DFT results

PBEsol on rescaled r2SCAN geometries predicts that the V_Al–B complex in cubic NiAl (Pm-3m, cubic) (B coordination: 8 Ni + 6 Al) (remark: not checked against measurements; the lone vacancy reconstructs, with one Ni atom moved from its own site to a site of Al) has a binding energy of interstitial B to the vacancy (positive if they attract, without zero-point energy) of 2.88 eV and a binding energy of interstitial B to the vacancy (positive if they attract, with zero-point energy from r2SCAN) of 2.97 eV. r2SCAN+rVV10 on rescaled r2SCAN geometries predicts that the V_C–B complex in hexagonal Ti2AlC (P63/mmc, hexagonal) (B adjacent to 6 Ti) (remark: not checked against measurements) has a binding energy of interstitial B to the vacancy (positive if they attract, without zero-point energy) of 2.00 eV and a binding energy of interstitial B to the vacancy (positive if they attract, with zero-point energy from r2SCAN) of 1.95 eV. PBEsol on rescaled r2SCAN geometries predicts that the V_C–B complex in cubic TiC (Fm-3m, cubic) (B adjacent to 6 Ti) (remark: not checked against measurements) has a binding energy of interstitial B to the vacancy (positive if they attract, without zero-point energy) of 1.26 eV and a binding energy of interstitial B to the vacancy (positive if they attract, with zero-point energy from r2SCAN) of 1.27 eV. PBEsol on rescaled r2SCAN geometries predicts that the V_Si–B complex in cubic Ni3Si (Pm-3m, cubic) (B adjacent to 12 Ni) (remark: not checked against measurements) has a binding energy of interstitial B to the vacancy (positive if they attract, without zero-point energy) of 2.31 eV and a binding energy of interstitial B to the vacancy (positive if they attract, with zero-point energy from r2SCAN) of 2.42 eV. RPBE on rescaled r2SCAN geometries gives the V_Sc–B complex in cubic Al3Sc (Pm-3m, cubic) (B coordination: 4 Al + 1 Sc) (remark: not checked against measurements; a site further from the vacancy may bind it more) a binding energy of interstitial B to the vacancy (positive if they attract, without zero-point energy) of -0.04 eV and a binding energy of interstitial B to the vacancy (positive if they attract, with zero-point energy from r2SCAN) of -0.02 eV. RPBE on rescaled r2SCAN geometries predicts that B trapped at a vacancy in Ru (P63/mmc) (B next to 8 Ru) (remark: not checked against measurements) has a binding energy of interstitial B to the vacancy (positive if they attract, without zero-point energy) of 1.58 eV and a binding energy of interstitial B to the vacancy (positive if they attract, with zero-point energy from r2SCAN) of 1.66 eV. PBEsol on rescaled r2SCAN geometries gives the V_Ti–B complex in cubic TiN (Fm-3m, cubic) (B adjacent to 3 N) (remark: not checked against measurements) a binding energy of interstitial B to the vacancy (positive if they attract, without zero-point energy) of 3.90 eV and a binding energy of interstitial B to the vacancy (positive if they attract, with zero-point energy from r2SCAN) of 3.88 eV. RPBE on rescaled r2SCAN geometries predicts that the V_Ti–B complex in orthorhombic TiSi2 (Fddd, orthorhombic) (B coordination: 4 Si + 2 Ti) (remark: not checked against measurements) has a binding energy of interstitial B to the vacancy (positive if they attract, without zero-point energy) of 0.29 eV and a binding energy of interstitial B to the vacancy (positive if they attract, with zero-point energy from r2SCAN) of 0.29 eV.